Calculated properties

According to HSE, Zn2SnPb3Te6 in No. 156 has a theoretical bandgap of 0.00 eV.

According to SevenNet-l3i5 (machine-learned potential), PtW3Nb2 in No. 65 has a Hill shear modulus of 49.94 GPa, an E_VRH of 140.3 GPa, a Voigt-Reuss-Hill Poisson ratio ν_VRH of 0.404, a polycrystalline P-wave velocity of 4.471 km s⁻¹, an isotropic aggregate VS of 1.793 km s⁻¹ and a ΘD (elastic) of 237.0 K.

At the r²SCAN level, SnGeIn4Se8 in No. 160 shows a N(E) within ~0.4 eV of EF of 0.230 states/eV per atom.

According to GGA-PBEsol, KRb2NF6 in No. 225 has a theoretical bandgap of 3.04 eV.

According to DD-RSH-CAM, C5H5Br2N in No. 29 has a theoretical bandgap of 5.23 eV.

According to r²SCAN, PtU2C2 in No. 139 (remark: doubtful) has a ΔHf of -0.54 eV per atom.

According to PET-MAD-S 1.6 (machine-learned potential), PtV2Nb2 in No. 6 (Pm ordered phase, 55% dissimilar pairs) has a compression modulus of 178 GPa.

At the r²SCAN level, AlGa2In3P6 in No. 6 shows a theoretical bandgap of 1.58 eV.

At the GGA-PBEsol level, Al6Cu2CoIr in No. 156 (+2.25% shear deformation between [0001] and [1-100]) shows a N(E) within ~0.2 eV of EF of 0.264 states/eV per atom, an E_strained − E_unstrained of 1.945 meV/atom and a shear stress of 1.871 GPa.

According to vdW-DF2, HfSSe in No. 12 (at 3 GPa) has an average electron effective mass of 0.49 m₀.

At the MS-PBEl level, Ga2ZnMgBa in No. 119 shows a N(E) within ~0.4 eV of EF of 0.467 states/eV per atom.

According to HSE, Cs2YScSe4 in P-3m1 (on the lattice of Cs2YScS4) has a mean nearest-neighbor separation of 2.907 angstrom and a ⟨d⟩ from the Se site to its 3 NNs of 2.750 angstrom.

At the r²SCAN level, CdSrSSe in No. 160 shows an average electron effective mass of 0.19 m₀.

According to optB88-vdW, GeSiO4 in No. 109 (+3% equibiaxial strain in (001)) has a theoretical minimum direct energy gap of 3.051 eV.

At the GGA-PBEsol level, HfCo7 in P-6m2 shows a ΔHf of -0.02 eV per atom.

According to DD-r²SCANH, GaAl7P2As6 in Pm has a theoretical bandgap of 2.25 eV.